First-principles data

crystal  method  remark  result
α-Tl (0001) grown on cubic TmAu (110)  r2SCAN+rVV10  -  work of separation W$_{sep}$ 1.49 J/m2; shortest nearest-neighbour distance across the interface 2.97 Å; contact potential difference Φ(Tl) − Φ(TmAu) 0.04 eV
ZrSi2 on Si(001), with segregated Mo  r2SCAN with HSE06 band edges  this method failed its lab check  barrier height Φ$_{Bn}$ 0.25 eV; barrier height Φ$_{Bp}$ 0.87 eV
hexagonal PrBr$_3$ (10-11) grown on L-Mg$_2$NF (001)  r2SCAN+rVV10  -  work of separation W$_{sep}$ 0.46 J/m2; shortest nearest-neighbour distance across the interface 2.42 Å; dipole potential step across the interface 1.65 eV
hexagonal Ti$_3$Se$_4$ (10-10) grown on rhombohedral Ga$_7$Te$_{10}$ (01-12)  r2SCAN+rVV10  -  shortest nearest-neighbour distance across the interface 2.46 Å; dipole potential step across the interface -0.91 eV
monoclinic La$_2$SiO$_5$ (100) grown on cubic Fe (110)  r2SCAN+rVV10  this method missed its lab check  static ε$_{zz}$ of the film (z along the normal) 13.4
W (110) coating on VN (001)  r2SCAN+rVV10  -  work of separation W$_{sep}$ 3.08 J/m2; work of adhesion (capped at twice the metal surface energy) 3.08 J/m2; Young–Dupré contact angle 102 °; interface spacing 1.92 Å
ZnO (0001)/Ti$_2$AlC interface  r2SCAN with HSE06 band edges  this method failed its lab check  barrier height Φ$_{Bn}$ -1.26 eV; barrier height Φ$_{Bp}$ 3.76 eV
hexagonal LaZn$_5$ (10-10) deposited on tetragonal Cu$_2$CdSnS$_4$ (001)  r2SCAN+rVV10 with HSE06 band edges  this method failed a lab check: a barrier's change between two metals on one substrate  barrier height Φ$_{Bn}$ 0.32 eV; barrier height Φ$_{Bp}$ 0.75 eV